At the r2SCAN level, GdS [Fm-3m] shows a total magnetic moment per atom of 0.00 μB per atom.